First-principles data

Ir(CH$_{2}$CHCH$_{2}$)$_{3}$* + O* -> Ir(CH$_{2}$CHCH$_{2}$)$_{2}$* + CH$_{2}$CH(CH$_{2}$)O* on Ir (211) by rev-vdW-DF2 (remark: this method puts whole depositions too far uphill) -> reaction energy relative to isolated adsorbed species, without coadsorbate interactions 0.02 eV
a (100) superlattice of rutile TiO2 and HfO2, 1 and 1 cation planes in turn, stress-free, space group Cmm2, the ideal rutile cell's axes by DFT-PBEsol (remark: not checked against measurements; its symmetry isn't settled) -> a-axis lattice constant 4.706 Å, b-axis length 4.706 Å, unit cell parameter c 3.125 Å, cell volume per formula unit 34.58 Å³, maximum deviation of the cell angles from 90° 1.3 degrees
non-crystalline HfO$_{2}$ with 6.7 surface OH groups per square nanometer, tetrakis(dimethylamido)hafnium adsorbed on a full inhibitor layer of CF3COOH (bound by CF3COOH + OH* → C2O2F3* + H2O; 4.2 per nm²), less one molecule per cell,, slab cell with a surface area of 1.19 nm² by ωB97M-V//r2SCAN+rVV10 (remark: not checked against measurements; one patch of a glass that a learned potential made) -> adsorption energy of the intact molecule, negative when bound -1.01 eV
a-InGaZnO$_{4}$ (cooling rate 3 K/ps), O atom (bonded to 1 In and 3 Zn; 3.58 Å from the defect) at an O vacancy holding one H (charge +1; as H on metal; the missing O was bonded to 1 Ga and 3 Zn; nearest metals Ga at 1.8 Å, Zn at 1.9 Å, Zn at 2.9 Å, Zn at 3.1 Å and Ga at 3.3 Å) by HSE06 on r2SCAN geometries (remark: such values missed their lab check; a learned potential made the glass; includes a lasting rearrangement of the glass) -> nuclear quadrupole coupling constant C_Q of ¹⁷O 2.91 MHz
bare GaSb(110), reaction Bi (adatom) + Sb (top layer) → Bi (top layer) + Sb (adatom) (an adatom's exchange into the top layer), lateral cell area of 1.58 nm² by r2SCAN+rVV10 (remark: not checked against measurements) -> activation energy 0.92 eV, reverse activation energy 0.67 eV
amorphous In-Ga-Zn oxide (In:Ga:Zn = 10:1:1), 20 non-hydroxyl O atoms (those within 4 Å of the defect) at an O vacancy holding two H (charge +2; as one H on metal and a hydroxyl; the missing O was bonded to 3 In and 1 Zn; nearest metals In at 1.9 Å, In at 2.3 Å, Zn at 2.6 Å, In at 2.8 Å and In at 3.4 Å) by DFT-r2SCAN (remark: not checked against measurements; a learned potential made the glass; without the cell's charged background, about 0.2 eV higher per unit of positive charge) -> mean O 1s binding energy shift in the initial-state approximation, relative to the same atoms without the defect 0.11 eV
amorphous Si3N4 with 4.3 NH2 and 4.3 NH per nm², reaction Mo(CO)6 → Mo(CO)5* + CO at a full inhibitor layer of butanal (bound by butanal → C4H8O*; 0.9 per nm²), 1.16 nm² cell, gas at 10 Pa by transition-state theory on rev-vdW-DF2//r2SCAN+rVV10 (remark: not checked against measurements; its edge-sharing tetrahedra may be unusually reactive; one patch of a glass that a learned potential made; the slab has a lower form; with estimated vibrations) -> Arrhenius activation energy E$_{a}$ with the adsorbed state as initial state, T = 250 °C 1.11 eV, base-10 logarithm of the unimolecular rate constant from the adsorbed state in s⁻¹ at 250 °C 1.5, log10 of the reverse rate constant in s⁻¹ at 250 °C 6.4, log10 of the reactive sticking coefficient at 250 °C -11.6
reaction V(O)H⁺(g) → VH(g) + O⁺(g) by ωB97M-V//ωB97X-D3(BJ) (remark: not checked against measurements) -> dissociation energy at 0 K 11.71 eV